| crystal | functional | remark | minimum energy thermochemically required for the reaction at 0 K [eV] |
|---|---|---|---|
| gas-phase dissociative ionization e⁻ + Hf(MeCp)Me → HfMe + MeCp⁺ + 2 e⁻ | CCSD(T)//ωB97X-D3(BJ) | not checked against measurements; a ground state's spin is unsure | 12.38 |